First-principles data

With GGA-PBEsol, we obtain for ordered Mg₀.₇₅Zn₀.₂₅S₀.₇₅Te₀.₂₅ (No. 160) a lowest zone-centre optic mode frequency (negative when imaginary) of 74.88 1/cm, a ⟨ε_∞⟩ of 5.117 and a n_∞ (orientational average) of 2.262.

Calculations on Li₃BrICl (No. 9) (+1.5% biaxial strain in the (100) plane) with GGA-PBEsol yield an atomic volume of 25.5 Å³ per atom.

Calculations on the W-Pt compound WPt₃ (No. 221) with MACE-MPA-0 (machine-learned potential) (remark: without LO-TO splitting) yield a top zone-centre optical mode of 152 1/cm.

Calculations on BeInAlSe4 (I-4) with GGA-PBEsol yield a directionally averaged hole effective mass (harmonic mean) of 0.334 m_0, a shear modulus (VRH average) of 26.08 GPa, a polycrystalline Young's modulus (Hill) of 65.07 GPa, an elastic stiffness c11 of 65.68 GPa and an elastic stiffness c12 of 31.68 GPa.

With r²SCAN, we obtain for RhGe2 (I4/mcm) a bulk modulus B of 152 GPa.

Calculations on LiTaTe2 (P63/mmc) with LDA yield a ΔE_f of -0.55 eV/atom.

Calculations on ordered In₀.₆Al₀.₄P₀.₂As₀.₈ (No. 160) with PET-MAD-S 1.6 (machine-learned potential) yield a shear modulus (VRH average) of 31.20 GPa, a polycrystalline Young's modulus (Hill) of 80.30 GPa, an elastic stiffness c11 of 109.9 GPa, an elastic stiffness c12 of 42.19 GPa, an elastic stiffness c13 of 34.48 GPa and an elastic stiffness c33 of 123.2 GPa.

Calculations on TaNb2W2Ti (Cmmm) with PET-OMAD-S (machine-learned potential) yield a ΔE_f of 0.00 eV/atom.

Calculations on In₄Al₂P₃Sb₃ (No. 156) (+1.6% uniaxial strain along [11-20]) with mBEEF yield an atomic volume of 28.6 Å³ per atom.

Calculations on magnesium carbide (Mg₂C₃) (No. 12) with r²SCAN (remark: without LO-TO splitting) yield a top zone-centre optical mode of 1731 1/cm.

With r2SCAN+SOC, we obtain for the Ta-Sn compound Ta₂Sn (No. 139) an atomic volume of 18.9 Å³ per atom.

With LDA, we obtain for silver oxide (AgO₂) (No. 71) a N(E) within ~0.2 eV of E_F of 0.990 states/eV per atom.